{"compound": "Mg3Rh2F12", "space_group": "P-421m", "method": "r2SCAN", "shear elastic modulus [GPa]": 27, "Young's modulus of elasticity [GPa]": 74}
{"compound": "orthorhombic Cu3Ac2Sr4Ba6O6N6", "space_group": "Immm", "method": "PBEsol", "shear elastic modulus [GPa]": 35, "Young's modulus of elasticity [GPa]": 91}
{"compound": "monoclinic Pt2Ir2RhRu", "space_group": "P2/m", "method": "r2SCAN", "shear elastic modulus [GPa]": 143, "Young's modulus of elasticity [GPa]": 373}
{"compound": "triclinic OsHf15O32", "space_group": "P1", "method": "r2SCAN", "shear elastic modulus [GPa]": 104, "Young's modulus of elasticity [GPa]": 269}
{"compound": "orthorhombic Y2Ca3Ge5", "space_group": "Cmcm", "method": "r2SCAN", "shear elastic modulus [GPa]": 46, "Young's modulus of elasticity [GPa]": 112}
{"compound": "BaGe2", "space_group": "Pnma", "method": "PBEsol", "shear elastic modulus [GPa]": 20, "Young's modulus of elasticity [GPa]": 49}
{"compound": "cubic Ni6ZrHf", "space_group": "Fm-3m", "method": "PBEsol", "shear elastic modulus [GPa]": 82, "Young's modulus of elasticity [GPa]": 216}
{"compound": "monoclinic Ni2Fe", "space_group": "P2/m", "method": "r2SCAN", "shear elastic modulus [GPa]": 94, "Young's modulus of elasticity [GPa]": 246}
{"compound": "quadruple perovskite V4Cu3LaO12", "method": "r2SCAN", "shear elastic modulus [GPa]": 112, "Young's modulus of elasticity [GPa]": 290}
{"compound": "orthorhombic ReHo2B6", "space_group": "Pbam", "method": "r2SCAN", "shear elastic modulus [GPa]": 198, "Young's modulus of elasticity [GPa]": 456}
{"compound": "monoclinic CuYO2", "space_group": "P2_1/m", "method": "r2SCAN+U", "shear elastic modulus [GPa]": 30, "Young's modulus of elasticity [GPa]": 83}
{"compound": "tetragonal In2SeS2", "space_group": "I4_1md", "method": "r2SCAN+rVV10", "shear elastic modulus [GPa]": 12, "Young's modulus of elasticity [GPa]": 31}
{"compound": "tetragonal Y16Si11Te", "space_group": "P-4", "method": "r2SCAN", "shear elastic modulus [GPa]": 43, "Young's modulus of elasticity [GPa]": 108}
{"compound": "orthorhombic Ni4ZrHf3", "space_group": "Pmm2", "method": "r2SCAN", "shear elastic modulus [GPa]": 38, "Young's modulus of elasticity [GPa]": 106}
{"compound": "Hf2CS2", "space_group": "P-3m1", "method": "r2SCAN", "shear elastic modulus [GPa]": 26, "Young's modulus of elasticity [GPa]": 65}
{"compound": "hexagonal Ca2SrF6", "space_group": "P-6", "method": "r2SCAN+rVV10", "shear elastic modulus [GPa]": 48, "Young's modulus of elasticity [GPa]": 124}
{"compound": "orthorhombic GaTaHfB3", "space_group": "Cmcm", "method": "r2SCAN", "shear elastic modulus [GPa]": 162, "Young's modulus of elasticity [GPa]": 391}
{"compound": "Ca5B3N6", "space_group": "Im-3m", "method": "r2SCAN+rVV10", "shear elastic modulus [GPa]": 46, "Young's modulus of elasticity [GPa]": 118}
{"compound": "cubic IrMnSi2", "space_group": "Fm-3m", "method": "r2SCAN", "shear elastic modulus [GPa]": 111, "Young's modulus of elasticity [GPa]": 292}
{"compound": "orthorhombic Sn3TiO8", "space_group": "Pmm2", "method": "r2SCAN", "shear elastic modulus [GPa]": 98, "Young's modulus of elasticity [GPa]": 251}
{"compound": "Tl4Y7UCl28", "space_group": "P1", "method": "r2SCAN+rVV10", "shear elastic modulus [GPa]": 8, "Young's modulus of elasticity [GPa]": 23}
{"compound": "Ni2Tl2Ga", "space_group": "P-3m1", "method": "r2SCAN", "shear elastic modulus [GPa]": 11.9, "Young's modulus of elasticity [GPa]": 31.4}
{"compound": "KCuTe", "space_group": "P213", "method": "PBEsol", "shear elastic modulus [GPa]": 7, "Young's modulus of elasticity [GPa]": 19}
{"compound": "FeCo8", "space_group": "P-31m", "method": "r2SCAN", "shear elastic modulus [GPa]": 85, "Young's modulus of elasticity [GPa]": 225}